We ran DFT-PBEsol on Ti2KO3 [#164] and found that its modulus of rigidity is 76 GPa and its modulus of elasticity is 196 GPa.

When the (320) surface plane of AlInP2 [#33] is calculated with DFT (r2SCAN), the specific surface energy is 0.8 J/m2.

When Na7MgScGe4Se12 [P2] is calculated with hybrid DFT (HSE06), the calculated bandgap energy is 2.9 eV.

We ran DFT (r2SCAN) on TiZr2Hf2C3N2 [#12] and found that its net spin moment is 0.0 μ_B/atom.

When the (001) surface of LuTe3 [P21/m] is calculated with r2SCAN+D4, the electron work function is 6.2 eV.

We ran DFT (r2SCAN) on the (101) surface plane of kotoite-type Cd3B2O6 and found that its valence band maximum below the vacuum level is 5.9 eV.

We ran DFT-PBEsol on the (001) surface plane of Al2PdOs3ZrHfBa [#59] and found that its specific surface energy is 0.2 J/m2.

When AlTe [#12] is calculated with r2SCAN+rVV10, the calculated bandgap energy is 1.5 eV.

When UPb2O5 [#13] is calculated with HSE06+D3, the enthalpy of formation is -2.1 eV/atom.

When ZnY2 [#62] is calculated with DFT (r2SCAN), the ρ is 5.20 g/cm³, the ΔE vs. competing phases is -16 meV/atom, the cohesive energy is 3.51 eV/atom and the total DOS at the Fermi energy is 0.32 per eV per atom.

We ran DFT (r2SCAN) on FeWB2 [#26] and found that its enthalpy of formation is -0.3 eV/atom.

When the (0001) surface plane of Tc3ReO [#164] is calculated with DFT (r2SCAN), the specific surface energy is 0.0 J/m2.

We ran r2SCAN+rVV10 on KBa5Sc4Sn4 [P4/mmm] and found that its ρ is 4.25 g/cm³, its ΔE vs. competing phases is 53 meV/atom, its cohesive energy is 3.65 eV/atom and its total DOS at the Fermi energy is 0.56 per eV per atom.

When Cr3SnC6SbTe2 [P3m1] is calculated with SCAN, the enthalpy of formation is -0.1 eV/atom.

We ran r2SCAN+rVV10 on the (10-1) surface plane of VCuNa2Se4 [#5] and found that its specific surface energy is 0.3 J/m2.

We ran derived from HSE06, and from a hydrogen-like model (on r2SCAN's band mass), and from the study of a defect (r2SCAN, against HSE06's band edges) on a substitutional cadmium impurity at the silver site (Cd_Ag) in AgNaF2 [#166] and found that its formation energy of the donor in its ionized state for E_F at the bottom of the conduction band is 2.51 eV.